Calculations on Al-terminated C15 Al2Sc(100) with a flat, clean surface (primitive in-plane cell) with LAK + Boltzmann transport (remark: the same calculation in r2SCAN missed its lab check on pure metals) yield a diffuseness 1 - p of electron scattering (share of drift momentum lost, 0 if specular) of 0.407, an added resistivity times thickness per surface of a thick film (averaged over current directions) of 9.71 μΩ cm nm, an added resistivity times thickness per surface of a thick film (current along the less resistive of two perpendicular surface axes) of 8.63 μΩ cm nm, an added resistivity times thickness per surface of a thick film (current along the more resistive of two perpendicular surface axes) of 10.80 μΩ cm nm, a diffuseness 1 - p of electron scattering (share of drift momentum lost, 0 if specular) (before relaxation) of 0.411 and an added resistivity times thickness per surface of a thick film (if it were fully diffuse) of 23.87 μΩ cm nm. Calculations on Al-terminated θ-CuAl2(110) roughened by a compact island of about half a monolayer of its own atoms (cut with its top layer 1.35 Å above the next (Al) layer, termination variant 1, 163 Å² surface cell) with LAK + Boltzmann transport (remark: the same calculation in r2SCAN missed its lab check on pure metals) yield a diffuseness 1 - p of electron scattering (share of drift momentum lost, 0 if specular) of 0.850, an added resistivity times thickness per surface of a thick film (averaged over current directions) of 11.43 μΩ cm nm, an added resistivity times thickness per surface of a thick film (current along [001]) of 11.29 μΩ cm nm and an added resistivity times thickness per surface of a thick film (current along [1-10]) of 11.57 μΩ cm nm.